At the r²SCAN level, Ca3 Ge4 Zn4 (space group Immm) shows a lightness (L*) of 75, a CIELAB a* of -2, a b* value of -5 and a metric chroma C*<sub>ab</sub> of 6.